GGA-PBEsol predicts that CdMg4O5 [I-4m2] has a static dielectric constant of 7.
PET-OMat-S (machine-learned potential) gives tetragonal Au8MnTiSc2 [#139] a bulk modulus of 126 GPa.
r²SCAN predicts that orthorhombic SnIn2TeO8 [#65] (at 2 GPa) has a volume of 12 Å³ per atom.
revPBE0 gives monoclinic ordered Mg0.5Cd0.5Te [#8] a computed band gap of 3.0 eV.